{"formula": "Ag2Mn2AsS6", "sg": "No. 12", "xc": "PBEsol+DMFT", "remark": "not the ground state", "long-time d-shell moment in the paramagnet (maximum over sites) [μ_B]": 2.027, "maximum short-time (τ = 0) d-shell moment [μ_B]": 2.522}
{"formula": "Y-Rh-In compound Y2Rh2In", "sg": "No. 71", "xc": "vdW-DF3-opt1", "remark": "doubtful: it includes the strain energy of another functional's geometry", "ΔE_f [eV atom⁻¹]": -0.8}
{"formula": "AgTeO3", "sg": "No. 11", "case": "point defect Br_Te (6-fold site), 1 in 8", "xc": "r2SCAN+D3(BJ)-ATM", "total spin moment m_s of the cell [μ_B]": 1, "highest spin magnetic moment among all atomic sites [μ_B]": 0.361}
{"formula": "Sr2AgCu3As4", "sg": "C222", "case": "Li substituting for Cu (4-fold site), 1 in 9", "xc": "LDA", "DOS near E_F (about ±0.4 eV) [states/eV per atom]": 0.342}
{"formula": "CuSn2GaO4 (copper tin gallium oxide)", "sg": "No. 12", "xc": "GGA-PBEsol", "v_t (polycrystal) [km/s]": 2.572, "Debye temperature from elastic constants [K]": 354.1}
{"formula": "tetragonal scheelite bismuth orthovanadate", "case": "point defect Ir_V, 1 in 4", "xc": "r2SCAN+D3(BJ)", "total spin moment m_s of the cell [μ_B]": 2, "highest spin magnetic moment among all atomic sites [μ_B]": 0.827}
{"formula": "Mg2SeTe(11-20) slab", "sg": "No. 166", "case": "10.0 Å film", "xc": "MS0", "IP [eV]": 4.8}
{"formula": "LaNiGe (lanthanum nickel germanide)", "sg": "No. 129", "case": "neutral point defect La_i, 24-atom cell", "xc": "MS-B86bl", "DOS near E_F (about ±0.4 eV) [states/eV per atom]": 0.705}
{"formula": "CuIn4AlSe8 (copper indium aluminum selenide)", "sg": "No. 111", "xc": "BEEF-vdW", "ΔE_f [eV atom⁻¹]": -0.6}
{"formula": "Pt3Ag5", "sg": "P4/mmm", "xc": "r²SCAN", "atomic volume [Å3/atom]": 16}
{"formula": "V2AlN (vanadium aluminum nitride)", "sg": "No. 166", "case": "neutral vanadium on the Al site, 28-atom cell", "xc": "PBEsol+DMFT", "long-time d-shell moment in the paramagnet (maximum over sites) [μ_B]": 0.370, "maximum short-time (τ = 0) d-shell moment [μ_B]": 1.887}
{"formula": "ScGeSb3Te7", "sg": "No. 156", "case": "point defect Si_Sb (site 3 of 3), 1 in 9", "xc": "rVV10", "remark": "doubtful: the moment doesn't fit the electron count, so bands are partly filled on this k-mesh", "total spin moment m_s of the cell [μ_B]": 0.549, "highest spin magnetic moment among all atomic sites [μ_B]": 0.068}
{"formula": "Ir-In compound IrIn3", "sg": "No. 63", "case": "neutral point defect V_Ir, 24-atom cell, In-rich", "xc": "HSE", "remark": "doubtful: it includes the strain energy of another functional's geometry", "formation energy E_f [eV]": 0.1}
{"formula": "Sc2InN3 (scandium indium nitride)", "sg": "No. 129", "case": "(100) surface plane, 9.6 Å film", "xc": "vdW-DF2", "IP [eV]": 3.7}
{"formula": "La-Pd-Ag compound La4PdAg3", "sg": "No. 123", "case": "(110) surface plane, 10.6 Å film", "xc": "GGA-PBEsol", "remark": "doubtful", "DOS near E_F (about ±0.2 eV) [states/eV per atom]": 1.043}
{"formula": "A15 PtTa3", "xc": "WC", "remark": "doubtful: the average over energy may be far from the value at the Fermi level itself, and can even change the other way", "DOS near E_F (about ±0.4 eV) [states/eV per atom]": 0.996}
{"formula": "CdHg2ZnTe4", "sg": "P1", "case": "neutral Te interstitial, 32-atom cell", "xc": "HSE", "theoretical largest gap near E_F [eV]": 0.730, "theoretical HOMO-LUMO gap [eV]": 0.730}
{"formula": "Sr-Pd-Au compound Sr3Pd8Au", "sg": "No. 12", "case": "neutral point defect V_Pd (6-fold site), 36-atom cell, from the pure elements", "xc": "r²SCAN", "formation energy E_f [eV]": 0.8}
{"formula": "Ti-Ag-Al compound Ti2AgAl5", "sg": "No. 123", "case": "point defect Fe_Al (next to 8 Al and 4 Ti), 1 in 20", "xc": "HSE03", "DOS near E_F (about ±0.4 eV) [states/eV per atom]": 0.346, "spin polarization near the Fermi level [%]": 1.09, "total spin moment m_s of the cell [μ_B]": 2.447, "highest spin magnetic moment among all atomic sites [μ_B]": 2.955}
{"formula": "In7As2Sb5", "sg": "P1", "xc": "r²SCAN", "lattice parameter a [Å]": 4.548, "cell length b [Å]": 10.16, "cell parameter along the c axis [Å]": 11.14}
{"formula": "HfAgGe2 (hafnium silver germanide)", "sg": "No. 129", "case": "(100) surface plane, 9.6 Å film", "xc": "GGA-PBEsol", "surface formation energy [J/m^2]": 1.7}
{"formula": "Pt3TeSe3S2", "sg": "No. 8", "xc": "LAK", "DOS near E_F (about ±0.4 eV) [states/eV per atom]": 0.184}
{"formula": "K2AgVSe4 (potassium silver vanadium selenide)", "sg": "No. 70", "case": "(100) surface plane, 5.9 Å film", "xc": "HISS", "theoretical VBM–CBM gap [eV]": 1.3}
{"formula": "indium pyrosilicate (In2Si2O7)", "sg": "No. 12", "case": "point defect Br_O (site 3 of 3), 1 in 28", "xc": "HSE", "remark": "doubtful: the cell isn't fully relaxed", "theoretical largest gap near E_F [eV]": 4.075, "theoretical HOMO-LUMO gap [eV]": 0.000}
{"formula": "W4SnS10 (tungsten tin sulfide)", "sg": "No. 8", "xc": "HISS", "theoretical VBM–CBM gap [eV]": 0.2}
{"formula": "Ta-Nb compound Ta4Nb5", "sg": "No. 164", "case": "(10-10) surface plane, 8.0 Å film", "xc": "HSE", "theoretical VBM–CBM gap [eV]": 0.0}
{"formula": "SnPt2S2Se4", "sg": "C2/m", "case": "neutral Pt-on-Se antisite (next to 3 Pt), 27-atom cell, from the pure elements", "xc": "MACE-MPA-0 (machine-learned potential)", "remark": "doubtful: it includes the strain energy of another functional's geometry", "formation energy E_f [eV]": 1.9}
{"formula": "HgCu2GeS2Se2(110) slab", "sg": "No. 42", "case": "8.4 Å film", "xc": "HSE", "E_vac − E_CBM [eV]": 5.7}
{"formula": "GaAlSb2 (gallium aluminum antimonide)", "sg": "No. 29", "case": "(110) surface plane, 10.6 Å film", "xc": "TPSS", "IP [eV]": 4.4}
{"formula": "Lu-Ir compound Lu5Ir2", "sg": "No. 15", "xc": "GGA-PBEsol", "theoretical VBM–CBM gap [eV]": 0.0}
{"formula": "Sc-Ag-Al compound Sc5Ag4Al", "sg": "No. 123", "xc": "WC", "DOS near E_F (about ±0.2 eV) [states/eV per atom]": 0.775}
{"formula": "SnGe7C2(100) slab", "sg": "No. 119", "case": "5.6 Å film", "xc": "GGA-PBEsol", "remark": "doubtful: the cells may differ in a second way, such as a distortion that only some of them made, so their differences needn't come from the stated change", "film thickness measured between the outermost atomic centers [Å]": 4.782}